We ran GGA-PBEsol on ordered Ba₀.₅Sr₀.₅AlF₅ (Imm2) (remark: doubtful: it relaxed to a cell whose proportions differ from the given one's by over 8%) and found that its me* is 0.55 m_0. We ran r²SCAN on Cs₂CuAuCl₂Br₄ (I4/mmm) (-3% uniaxial strain along [100], other dimensions held) and found that its me* is 0.23 m_0. We ran LDA on K₄ThSe₄ (C2/m) and found that its me* is 0.41 m_0. We ran HSE06+D3(BJ) on C₈H₆N₂O₂Se₄ (P-1) (remark: doubtful) and found that its me* is 0.71 m_0. We ran r²SCAN+D3(BJ) on HfS3 (P21/m) (-1.5% uniaxial strain along [100]) and found that its me* is 0.66 m_0. When monoclinic Ba₂BiTaO₆ is calculated with r²SCAN, the me* is 0.50 m_0. We ran GGA-PBEsol on ordered CuCl₀.₅I₀.₂₅Br₀.₂₅ (I-4) and found that its me* is 0.16 m_0. We ran LDA on SnPbCd₂Br₄I₄ (P-1) (+1.5% biaxial strain in the (100) plane) and found that its me* is 0.33 m_0. We ran LDA on ordered NaO₄I₀.₅Br₀.₅ (I-4m2) and found that its me* is 0.45 m_0. When CdZn₅Se₄Te₂ (P31m) (+0.8% biaxial strain in the (0001) plane) is calculated with LDA, the me* is 0.08 m_0. When Pb₃F₄Br₂ (P-3m1) is calculated with r²SCAN, the me* is 0.72 m_0. When C₁₂H₈AgN₅O₃ (C2) (at 1.5 GPa) is calculated with r²SCAN+D3(BJ), the me* is 2.06 m_0. When OF₂ (Pnma) is calculated with r²SCAN+D3(BJ) (remark: doubtful: the pseudopotential, basis or grid may have caused an error), the me* is 2.03 m_0. We ran TASK on Li2MgZrSeS3 (Pm) and found that its me* is 0.47 m_0. We ran HSE on Na₂CN₂ (C2/m) (-1% biaxial strain in the (001) plane) and found that its me* is 0.63 m_0. When NaBeAs (P4/nmm) is calculated with GGA-PBEsol (remark: doubtful: two programs disagree under PBEsol), the me* is 0.34 m_0.